Calculated properties

| crystal | method | remark | Ea from the adsorbed reactant [eV] |
|---|---|---|---|
| SiH* → H* + Si* on Rh(111) | optB88-vdW//rev-vdW-DF2 | the same calculation in rev-vdW-DF2 missed its lab check; the saddle is mainly another motion than the bond's breaking | 0.58 |